Calculations on orthorhombic BiMg<sub>3</sub>As<sub>2</sub>P [Pnma] with r2SCAN+rVV10 yield a formation energy of -0.48 eV per atom.
Calculations on monoclinic HgTeS<sub>3</sub> [P2<sub>1</sub>/c] with r²SCAN yield a bulk modulus of 21 GPa.
With r²SCAN, we obtain for monoclinic calcium lanthanum iridium oxide CaLa<sub>2</sub>IrO<sub>6</sub> [Pc] a formation energy of -2.69 eV per atom.
Calculations on monoclinic nickel scandium rhodium oxide NiScRhO<sub>5</sub> [Cc] with r2SCAN+U yield a calculated band gap of 0.00 eV.
Calculations on monoclinic Ti<sub>2</sub>SiN<sub>4</sub> [P2<sub>1</sub>/m] with r²SCAN yield a calculated least direct gap of 0.74 eV.
Calculations on orthorhombic Cr<sub>2</sub>ThGeC [Cmcm] with GGA-PBEsol yield a bulk modulus of 159 GPa.
Calculations on trigonal iron titanium oxide Fe<sub>7</sub>Ti<sub>4</sub>O<sub>18</sub> [P3] with r2SCAN+U yield a density of 4.45 g/cm³ and an energy above competing phases of 107 meV/atom.
With r2SCAN+U, we obtain for triclinic nickel oxide Ni<sub>6</sub>O<sub>7</sub> [P-1] a volume of 9.5 Å³ per atom.
With r²SCAN, we obtain for tetragonal Co-Ga compound Co<sub>2</sub>Ga<sub>3</sub> [P4] a magnetic moment of 0.00 μB per atom.
Calculations on GaTiSbO6 [Fdd2] with r2SCAN+rVV10 yield a formation energy of -2.31 eV per atom.
With the RPA on the spins' coupling (on r2SCAN+U's orbitals), we obtain for monoclinic scandium vanadium telluride Sc<sub>2</sub>VTe<sub>4</sub> [Cm] a lead of parallel spins by the RPA of -11 meV per magnetic atom.
With r2SCAN+U, we obtain for orthorhombic nickel gallium fluoride NiGaF<sub>5</sub> [Immm] a largest atomic moment of 1.74 μB, a magnetisation of 0.00 T and a lead of parallel spins over the best other order of -6 meV per magnetic atom.